Simulation summary

PBEsol on HSE06 geometries predicts that an O vacancy with added N (charge +4; spin moment 1 μB; 0.3 Å into the amorphous In2O3 from the interface; nearest its centre are N at 0.0 Å, O at 1.3 Å and O at 1.4 Å) in a stack of non-crystalline HfO<sub>2</sub> layer over a non-crystalline In<sub>2</sub>O<sub>3</sub> underlayer (remark: atoms' shifts narrowly missed their lab check; one small model of the interface; includes a wider rearrangement of the stack; atoms move off their sites) has an initial-state O 1s BE with the defect minus that without it, for one atom 3.6 Å from the defect center of 0.63 eV, an initial-state O 1s BE with the defect minus that without it, for one atom 3.7 Å from the defect center of 0.80 eV and an initial-state In 3d BE with the defect minus that without it, for one atom 3.8 Å from the defect center of 0.33 eV.
r²SCAN predicts that a Zn atom (bonded to 4 O; 3.73 Å from the defect) at an O vacancy (charge 0; the missing O was bonded to 1 In and 3 Zn; nearest metals In at 2.1 Å, Zn at 2.2 Å, Zn at 2.5 Å, Zn at 2.7 Å and Zn at 3.1 Å) in amorphous oxide of In and Zn in the atomic ratio 1:5 (remark: not checked against measurements; a learned potential made the glass; it may ionize in a larger cell; with the core hole its sign may differ) has an initial-state Zn 1s core-level shift (CLS) from the mean Zn binding energy in the defect-free film of 0.18 eV and an initial-state zinc 1s core-electron binding energy minus that of the same atom without the defect of 0.07 eV.
DLPNO-CCSD(T)/CBS//B3LYP-D4 plus ωB97M-V/SMD solvation predicts that Si–N bond cleavage in the silicon nitride cluster model Si(NH<sub>2</sub>)(OH)<sub>2</sub>-NH<sub>2</sub> by HF with HCl in aqueous solution (associative mechanism, not the lowest pathway located, 3 additional explicit waters, preformed etchant complex at 1 mol/L) (remark: this method missed its lab check; ωB97M-V's Si-N barriers are far below those from measured etch rates) has a ΔG‡ at 25 °C (maximum rise in G from the reactants or any prior minimum) of 51.7 kJ mol⁻¹.
LAK ΔSCF on r²SCAN geometries gives an O atom (neighbours Ga at 1.82 Å (which has 4 O), Zn at 1.90 Å (4 O), In at 2.21 Å (6 O), In at 2.63 Å (6 O)) in a-InGaZnO (In:Ga:Zn = 2:1:3) (defect-free, melt-quenched sample 3) (remark: not checked against measurements; a learned potential made the glass) an O 1s BE shift vs. mean O BE of the defect-free film of 0.26 eV.
transition-state theory on HSE06-D3(BJ)//r²SCAN+rVV10 gives the reaction O-WCl4* + Si2H6 → O-WHCl3* + SiH2(SiH3)Cl (ligand swap with a co-reactant; following O-H* + WCl5 → O-WCl4* + HCl; the grafted W is bonded to one O and one OH of the surface) on α-cristobalite SiO2(101) with 4.9 single silanols per nm² (1.63 nm² cell) (remark: not checked against measurements; the reference surface relaxed to a lower form) a lg(k/s⁻¹), adsorbed state → TS, at 300 °C of 5.6 and a lg(k/s⁻¹), adsorbed state → TS, at 400 °C of 6.7.
RPBE on r²SCAN geometries gives a neutral Al vacancy in Ru2Al3 [I4/mmm] (remark: not checked against measurements) an E<sub>f</sub> (bulk Al reference) of 2.89 eV.
HSE06 at r²SCAN's lattice gives the O self-interstitial next to an Al-on-Y substitution in cubic O<sub>3</sub>Y<sub>2</sub> (charge +2, C1 symmetry, local vibrational mode: the 2nd highest of 3) (remark: its lab check passed, but had no case like this) a vibrational frequency in the harmonic approximation of 857 cm-1.
HSE gives a Ta-on-Hf substitution next to a N-on-O substitution in monoclinic HfO<sub>2</sub> (O site with Hf coordination number 3 and average bond distance 2.08 Å, supercell moment 1 μB for charge +3, 0 μB for charge +2, metastable atomic arrangement for charge +3) (remark: one charge is never the lowest (negative U); the pair isn't bound at some charges; the host also self-traps holes; such barriers missed their lab check, and real ones can be far lower) a classical h⁺ capture barrier (CCD curve crossing, q<sub>initial</sub> = +2) of 0.00 eV and a Marcus barrier for hole capture in charge state +2 of 0.00 eV.
ωB97X-D3(BJ) predicts that the reaction of TaH<sub>3</sub>I<sub>2</sub> with H<sub>2</sub> to form TaH<sub>4</sub>I and HI in the gas phase has a r(Ta–I) of the reacting bond in the first reactant of 2.59 Å, a Mayer bond index for the Ta-I bond that reacts in the first reactant of 1.25, a q(Ta) (Hirshfeld, reactant 1) of 0.38 e, a length of the H-H bond of the second reactant that undergoes reaction of 0.76 Å and a Mayer bond order of the reactive hydrogen–hydrogen bond in reactant 2 of 1.00.
RPBE predicts that a 4-atom Pd cluster on bare CoSi2(111), ending in a Si-Co-Si trilayer (unreacted with the surface) (remark: the same calculation in r2SCAN+rVV10 missed its lab check) has an energy difference between heaped or upright and flat-lying structures (former minus latter) of 2.56 eV.
r²SCAN predicts that a Zn atom (bonded to 4 O; to 3 O without the defect; 3.68 Å from the defect) at interstitial H (charge -1; as H on metal; nearest metals Ga at 1.7 Å, Zn at 1.7 Å, Ga at 2.6 Å, Zn at 2.9 Å and Zn at 3.3 Å) in amorphous oxide of Ga and Zn in the atomic ratio 1:2 (remark: such values missed their lab check; a learned potential made the glass; usually not the lowest form at this charge) has a C_Q(⁶⁷Zn) of 13.9 MHz and an electric field gradient asymmetry parameter of 0.46.
DD-PBE0 on HSE06 geometries predicts that an Os-on-Ti substitution in tetragonal O<sub>3</sub>SrTi (charge 0, spin 1, about C1 symmetry, nucleus: O with 1 Ti at 1.93 Å, 1 Os at 2.00 Å and 4 Sr at 2.72 to 2.81 Å, 2.0 Å from the atom with the most spin) (remark: some of the distortion may be the host's own) has an isotropic hyperfine interaction with the oxygen-17 nucleus of -0.16 MHz, an anisotropic ¹⁷O hyperfine coupling constant b (A∥ = a + 2b) of -3.30 MHz, a ¹⁷O quadrupole coupling constant of -3.93 MHz and a N↑ − N↓ in the atom's Voronoi cell of 0.052 electrons.
RPBE on rescaled rev-vdW-DF2 geometries predicts that Nb substituting for one Ta atom at a depth of 4.6 Å in Ta(110) (remark: the same calculation in rev-vdW-DF2 missed its lab check on pure metals) has a substitution energy of Nb for Ta relative to bulk Nb and bulk Ta of -0.01 eV.
GGA-PBEsol predicts that the band of the umbrella of CH3 bonded to Si (3 modes per cell) at the reacting site before the step O-SiMe3* + AlMe3 → O-AlMe2* + SiMe4 (earlier: SiMe3(NMe2) binds at O-H and loses NMe2 as HNMe2) on hydroxylated α-Al<sub>2</sub>O<sub>3</sub>(0001) (15.3 bridging OH/nm²) (1.4 nm² supercell) (remark: such values missed their lab check in r2SCAN+rVV10) has an intensity-weighted centroid of the harmonic frequencies of 1187 cm-1.
ωB97M-V/SMD//B3LYP-D4 predicts that H<sub>3</sub>PO<sub>4</sub> attack on the Si-O bond of Si(C(CH<sub>3</sub>)<sub>3</sub>)(OH)<sub>2</sub>-OSiH<sub>3</sub> in water (cluster model of a low-k dielectric or a silane monolayer) (plus 3 explicit H2O, etchant conc. 1 M, proceeding associatively) (remark: this method missed its lab check) has a gas-phase electronic component of the free-energy barrier at 25 °C of -20.9 kJ mol⁻¹, a continuum solvation component of the Gibbs free energy barrier at 25 °C of 42.9 kJ mol⁻¹, a ΔZPE term of the free-energy barrier ΔG‡ at 25 °C of 14.4 kJ mol⁻¹, a thermal enthalpy part of the Gibbs energy barrier at 25 °C of -5.1 kJ mol⁻¹ and a ΔG‡ − ΔH‡ at 25 °C (entropic term, −TΔS‡) of 69.2 kJ mol⁻¹.
r²SCAN gives an O atom (bonded to 3 Ga; 3.14 Å from the defect) at an O vacancy with two H 4.0 and 5.8 Å away (charge +2; as one H on metal and a hydroxyl; the missing O was bonded to 3 Ga; the metals nearest to the vacant site are Ga at 2.1 Å, Ga at 2.2 Å, Ga at 2.6 Å, Ga at 2.8 Å and Ga at 3.0 Å) in amorphous oxide of In and Ga in the atomic ratio 1:5 (remark: such values missed their lab check; a learned potential made the glass; includes a lasting rearrangement of the glass) a ¹⁷O C_Q of 4.93 MHz and an electric field gradient asymmetry parameter of 0.48.